{"compound": "WTe4O5F20", "space_group": "P-1, #2", "method": "r2SCAN+rVV10", "net magnetization [μB per atom]": 0.00}
{"compound": "Al2TeSe2", "space_group": "Cc, #9", "method": "hybrid DFT (HSE06)", "theoretical VBM–CBM gap [eV]": 1.89}
{"compound": "(NH4)3NaSn4F12", "space_group": "P1", "method": "r2SCAN+rVV10", "position of the hole polaron level relative to the valence band edge [eV]": 3.16, "energy gain upon hole self-trapping [eV]": 1.46}
{"compound": "NiIr2Ge6", "space_group": "P4/mbm, #127", "method": "DFT (r2SCAN)", "mean atomic volume [Å³/atom]": 16.1}
{"compound": "Cs16Ag7Bi8InBr48", "space_group": "R-3, #148", "method": "hybrid DFT (HSE06)", "theoretical VBM–CBM gap [eV]": 1.95}
{"compound": "TlY2BiO7", "space_group": "C2221, #20", "method": "hybrid DFT (HSE06)", "theoretical VBM–CBM gap [eV]": 1.82}
{"compound": "BaMg2As2", "space_group": "I4/mmm, #139", "system": "elements: As and Mg", "method": "DFT (r2SCAN)", "lowest As–Mg antisite pair formation energy [eV]": 4.08}
{"compound": "YAlBr6", "space_group": "P-1, #2", "method": "DFT (r2SCAN)", "bulk modulus K [GPa]": 6}
{"compound": "Li3Mn2SiTe6", "space_group": "C2, #5", "method": "DFT (r2SCAN)", "enthalpy of formation [eV/atom]": -0.61}
{"compound": "NaCuTe", "space_group": "P63/mmc, #194", "system": "neutral vacant Cu site, Cu-rich limit", "method": "r2SCAN+rVV10", "formation energy E_f [eV]": -0.44}
{"compound": "La7ThTa7SiO32", "space_group": "P1, #1", "system": "(111) face", "method": "DFT (r2SCAN)", "surface formation energy [J/m2]": 1.05}
{"compound": "Ho5Th3Ir2Al2", "space_group": "F-43m, #216", "method": "DFT (r2SCAN)", "remark": "4f moments left out", "net magnetization [μB per atom]": 0.00}